First-principles data

formula & symmetry & method & result & lab value \\
\hline
CsCu$_2$I$_3$ & Cmcm & DFT (PBE) & D$_{calc}$ 4.58 g/cm^3; energy relative to the most stable decomposition products 2 meV atom⁻¹; cohesive energy per atom 2.58 eV/atom & density 5.01 g/cm³ (single crystal) \\
NbBe$_3$ & R$\bar{3}$m & DFT (PBE) & volume 10.5 Å3/atom & - \\
Hf$_5$Ga$_3$ & P6$_3$/mcm & r2SCAN meta-GGA & shear modulus 80 GPa; Young modulus 198 GPa & - \\
Sc$_4$Sn$_3$S$_{12}$ & P2/m & r2SCAN meta-GGA & volume 22.8 Å3/atom & - \\
BaLa$_2$H$_7$ & I4/mmm & r2SCAN meta-GGA & net magnetization 0.00 μ_B/atom & - \\
LiMnAs & P4/nmm & DFT (PBE) & net magnetization 0.00 μ_B/atom & - \\
SiB$_4$CO$_6$ & P6$_3$mc & r2SCAN meta-GGA & D$_{calc}$ 3.35 g/cm^3; energy relative to the most stable decomposition products 43 meV atom⁻¹; cohesive energy per atom 6.65 eV/atom & - \\
Ba$_2$YbSbO$_6$ & Fm$\bar{3}$m & DFT (PBEsol) & Hubbard-I f-to-conduction-band excitation energy 7.5 eV & - \\
CsBa2Cr2F11 & I4/mmm & r²SCAN+U & formation energy -3.56 eV/atom & - \\
K3AsF6 & C2/m & r2SCAN meta-GGA & D$_{calc}$ 2.68 g/cm^3; energy relative to the most stable decomposition products 92 meV atom⁻¹; cohesive energy per atom 3.72 eV/atom & - \\
Na$_2$ZnSiTe$_4$ & Pc & HSEsol & calculated band-gap energy 2.57 eV & - \\
CaBi$_2$Te$_2$S$_2$ & Pnma & rev-vdW-DF2 & D$_{calc}$ 6.45 g/cm^3; energy relative to the most stable decomposition products 146 meV atom⁻¹ & - \\
NdTl & Pm$\bar{3}$m & r2SCAN meta-GGA & D$_{calc}$ 9.85 g/cm^3; N(E$_F$) 0.608 per eV per atom & - \\
Li$_3$Nd$_2$LuSe$_2$S$_4$ & P$\bar{3}$m1 & r2SCAN meta-GGA & compression modulus 46 GPa & - \\
HfMn$_2$Pt$_3$Sb$_3$ & Imm2 & r2SCAN meta-GGA & formation energy -0.75 eV/atom & - \\
BaMg$_3$TiN$_4$ & Cm & r2SCAN meta-GGA & volume 13.9 Å3/atom & - \\
CoMnP$_2$O$_7$ & C2 & r2SCAN meta-GGA & formation energy -2.16 eV/atom & - \\
NiGaO(AsO$_4$) & C2/c & r²SCAN+U & D$_{calc}$ 5.16 g/cm^3 & - \\
BiIrSe & R3 & HSE06 hybrid DFT & calculated min. direct gap 1.55 eV & - \\
Ba2WO5 & I4mm & r2SCAN meta-GGA & volume 18.6 Å3/atom & - \\
Ba$_2$ScOsO$_6$ & P4/mmm & r2SCAN meta-GGA & D$_{calc}$ 7.40 g/cm^3; cohesive energy per atom 6.08 eV/atom & - \\
La$_8$Ir$_3$Si$_3$ & R3 & DFT (PBE) & formation energy -0.62 eV/atom & - \\
MnPt$_6$In & Fm$\bar{3}$m & r2SCAN meta-GGA & D$_{calc}$ 17.80 g/cm^3; energy relative to the most stable decomposition products 22 meV atom⁻¹; cohesive energy per atom 5.42 eV/atom; N(E$_F$) 0.93 per eV per atom & - \\
Y$_2$Se$_3$ & Immm & r²SCAN+rVV10 & net magnetization 0.00 μ_B/atom & - \\